[r2SCAN ΔSCF] HfZrO4 (Pc), Al on Zr's site next to Y on Hf's site, polar orthorhombic phase, Hf and Zr in alternate (001) planes, charge 0, atom: Y with 8 O at 2.18 to 3.01 Å, part of the defect (remark: such values missed their lab check, which had only other elements): core-level Y 3d binding-energy shift (relative to Y on Hf's site at charge -1) = 0.35 eV, initial-state part of the Y 3d shift (relative to Y on Hf's site at charge -1) = 0.34 eV, final-state (screening) part of the Y 3d shift (relative to Y on Hf's site at charge -1) = 0.01 eV
[r2SCAN ΔSCF] HfSiO4 (I41/amd), P on Si's site next to Y on Hf's site, charge 0, atom: Y with 8 O at 2.22 to 2.43 Å, part of the defect (remark: such values missed their lab check, which had only other elements): core-level Y 3d binding-energy shift (relative to Y on Hf's site at charge -1) = 0.48 eV, initial-state part of the Y 3d shift (relative to Y on Hf's site at charge -1) = 0.47 eV, final-state (screening) part of the Y 3d shift (relative to Y on Hf's site at charge -1) = 0.01 eV
[r2SCAN ΔSCF] hexagonal La2O3 (P-3m1), Y on La's site next to interstitial O, charge 0, on the O site with 6 La at 2.73 Å, atom: Y with 7 O at 2.21 to 3.06 Å, part of the defect (remark: such values missed their lab check, which had only other elements): core-level Y 3d binding-energy shift (relative to Y on La's site at charge 0) = -0.14 eV, initial-state part of the Y 3d shift (relative to Y on La's site at charge 0) = -0.17 eV, final-state (screening) part of the Y 3d shift (relative to Y on La's site at charge 0) = 0.03 eV